DFT results

Formula; Space group; Case; Functional; Result
Cs2Hf4Sb4ON; P4/mmm; -; r²SCAN; formation energy from the elements -1.23 eV/atom
LiMgCd2InS5; #6; -; r2SCAN+rVV10; computed band gap 1.79 eV
YPtAs; P63/mmc; -; r²SCAN; "ρ_calc 9.84 g/cc; E_compound − E_competing phases -28 meV per atom; atomization energy per atom 5.60 eV/atom; DOS at the Fermi level 0.23 per eV per atom"
VMn5RhIr5Pd; #107; -; r²SCAN; cell volume per atom 13.7 Å3/atom
Cs3Hf12N16; R-3m; -; r2SCAN+rVV10; "weighted surface energy of the Wulff shape 0.88 J/m2; proportion of the equilibrium particle surface occupied by the dominant facet type 57 %; flatness of the crystal's equilibrium form 3.87; elongation of the equilibrium morphology 1; sphericity of the Wulff shape 0.68; E_form (5 nm NP) -1.599 eV/atom"
Al16GeAs15; I-43m; (110) surface; RPBE; ΔE_Cl (RPBE) -1.39 eV
Hf3Cu2Ag; P4/nmm; -; r²SCAN; cell volume per atom 17.6 Å3/atom
BiBO3 (bismuth orthoborate); #198; (410) surface; r²SCAN; E_surf 0.47 J/m2
CuIn3Se5; Pm; -; r2SCAN+rVV10; magnetization M 0.00 μB per atom
AcNi5; #191; -; r²SCAN; formation energy from the elements -0.16 eV/atom
BeGa2SiN4; #121; -; r²SCAN; computed smallest direct gap 3.98 eV
Gd2Zr2O7 (gadolinium zirconate); #9; -; r²SCAN; magnetization M 0.00 μB per atom
ordered Ba6Ga1.5Al0.5TeO12; #38; -; r2SCAN+rVV10; cell volume per atom 15.5 Å3/atom
Sc2CI2; #164; -; r2SCAN+rVV10; "barrier height for layer gliding 1.13 meV Å⁻²; sliding energy barrier (higher value if there are two interlayer gaps) 1.13 meV Å⁻²"
Ag2NiAlO4; #10; (100) surface, slab: large; the study of adsorption in BEEF-vdW (on RPBE's structures); "BEEF-vdW ensemble spread of the O* binding energy 0.13 eV; Bayesian error estimate for the OOH adsorption energy (BEEF-vdW) 0.37 eV; BEEF-vdW error estimate for the adsorption energy of O relative to that of OOH 0.29 eV"
ordered Ti3In0.5Ga0.5; #187; (20-21) surface; r²SCAN; E_surf 1.78 J/m2
Na12Nb4O15(O2); P1; -; r²SCAN; "EST (hole) 1.74 eV; self-trapped hole level depth 3.27 eV"
Pa3P4; #220; -; r²SCAN; "modulus of rigidity 65 GPa; E 168 GPa"
SrSn3O4; #190; (10-10) surface; r²SCAN; E_surf 0.41 J/m2
ordered BeGe0.5Si0.5N2; #121; -; r²SCAN; cell volume per atom 8.7 Å3/atom
Sr3Zn2As2S2; #166; -; HSE06; computed smallest direct gap 1.46 eV
TlRhS2; #166; -; r2SCAN+rVV10; "ρ_calc 7.74 g/cc; E_compound − E_competing phases 36 meV per atom; atomization energy per atom 4.11 eV/atom"
KTlSe2; #140; -; HSE06; magnetization M 0.00 μB per atom
LiMn11Ge11O32(CO4); #1; -; HSE06; formation energy from the elements -1.79 eV/atom